transition-state theory on HSE06-D3(BJ)//r2SCAN+rVV10 predicts that the reaction O-[C4H12NSi]* + HfCl4 → O-HfCl3* + [C4H12NSi]Cl at a full inhibitor layer of bis(dimethylamino)dimethylsilane (bound by SiMe2(NMe2)2 + H* → SiC4H12N* + C2H7N; 2.1 per nm²) on amorphous SiO2 with 4.1 OH per nm² (1.45 nm² cell, gas at 10 Pa) (remark: not checked against measurements; from a constrained structure, not a true saddle; one patch of a glass that a learned potential made; the slab has a lower form; with estimated vibrations) has a common logarithm of the forward reaction rate coefficient (per second, from the adsorbed state) at 250 °C of -0.4.